First-principles data

According to PBE, BeAlB4 (Cmmm) has an energy of formation of 0.09 eV per atom.
At the r²SCAN+rVV10 level, NbO₂I (C2/c) (NSP calculation) shows an energy of formation of -2.23 eV per atom.
According to r²SCAN, K2UTiO6 (C2/m) has an energy of formation of -3.00 eV per atom.
At the r²SCAN+rVV10 level, CsLuCdTe₂Se (Cmcm) shows an energy of formation of -1.34 eV per atom.
At the r²SCAN+rVV10 level, SrTa₂O₂Cl₈ (P4/nnc) shows an energy of formation of -2.24 eV per atom.
At the HSE06 level, CaGeSiO₅ (C2/c) shows an energy of formation of -2.60 eV per atom.
At the r²SCAN+rVV10 level, Ti(SCN)2S (P1) shows an energy of formation of -0.27 eV per atom.
According to r²SCAN, Th2Cu (I4/mcm) has an energy of formation of -0.08 eV per atom.
According to rev-vdW-DF2, K₃H₂ (P3̄m1) has an energy of formation of -0.17 eV per atom.
According to vdW-DF-cx, SnSb (P3̄m1) has an energy of formation of 0.06 eV per atom.
At the r²SCAN+rVV10 level, YGaGe (I4₁md) shows an energy of formation of -0.73 eV per atom.
According to r²SCAN, Al₂(HPO₃)₃ (P6₃/m) has an energy of formation of -2.23 eV per atom.